ZnCd₂Te₃ [No. 5]; DFT (PBEsol) (remark: without LO-TO splitting); highest Γ-point phonon frequency: 174 cm^-1
Ni₂PtCo₃ [No. 141]; DFT (PBEsol) (remark: without LO-TO splitting); highest Γ-point phonon frequency: 274 cm^-1